hydroxyl-terminated MgO(111) with 13.1 bridging OH groups per square nanometer, Mg atom (in C5H5Mg; bonded to 5 C, and to 3 O of the surface) of the adsorbed product of the step O-H* + MgCp2 → O-Mg(C5H5)* + CpH, coverage 1.09 × 10¹⁴ cm⁻²; r2SCAN+rVV10 (remark: the product may have lower forms); distance from Mg to its nearest bonded C neighbour 2.39 Å; length of the longest magnesium–carbon bond 2.47 Å; minimum Mg–O bond distance to the substrate 1.89 Å; d<sub>max</sub>(Mg–O) to the surface 2.09 Å; z coordinate relative to the highest non-hydrogen atom of the slab without adsorbate 1.3 Å
amorphous HfO2 with 6.7 OH per nm², Mg atom (bonded to 6 C, and to 2 O of the surface) of intact adsorbed MgCp2, coverage 0.84 per nm²; r2SCAN+rVV10 (remark: one small patch, and a learned potential made the glass; partly dissociated, with a bond stretched by over 18%); distance from Mg to its nearest bonded C neighbour 2.38 Å; length of the longest magnesium–carbon bond 2.49 Å; Mg(adsorbate)-O(surface) bond distance 2.03 Å; z coordinate relative to the highest non-hydrogen atom of the slab without adsorbate 0.4 Å
α-cristobalite SiO<sub>2</sub>(101) with 4.9 Q³ silanols/nm², Mg atom (bonded to 10 C, and to O of the surface) of intact adsorbed Mg(EtCp)2, coverage 0.61 × 10¹⁴ cm⁻²; r2SCAN+rVV10; distance from Mg to its nearest bonded C neighbour 2.35 Å; length of the longest magnesium–carbon bond 2.48 Å; Mg(adsorbate)-O(surface) bond distance 2.22 Å; z coordinate relative to the highest non-hydrogen atom of the slab without adsorbate 2.0 Å
Mo(110), with half a layer of O in threefold hollows (2×1), Mg atom (bonded to 6 C, and to 2 O of the surface) of intact adsorbed MgCp2, coverage 0.89 per nm²; r2SCAN+rVV10 (remark: partly dissociated, with a bond stretched by over 18%); distance from Mg to its nearest bonded C neighbour 2.34 Å; length of the longest magnesium–carbon bond 2.48 Å; minimum Mg–O bond distance to the substrate 2.05 Å; d<sub>max</sub>(Mg–O) to the surface 2.08 Å; z coordinate relative to the highest non-hydrogen atom of the slab without adsorbate 1.7 Å
clean Rh(111) surface, Mg atom (in C5H5Mg; bonded to 5 C, and to 3 Rh of the surface) of reacted MgCp2 (split into C5H5Mg (on Rh) and C5H5 (on Rh)), coverage 1.01 × 10¹⁴ cm⁻²; r2SCAN+rVV10 (remark: other products may be lower); distance from Mg to its nearest bonded C neighbour 2.33 Å; length of the longest magnesium–carbon bond 2.34 Å; minimum Mg–Rh bond distance to the substrate 2.67 Å; d<sub>max</sub>(Mg–Rh) to the surface 2.83 Å; z coordinate relative to the highest non-hydrogen atom of the slab without adsorbate 2.2 Å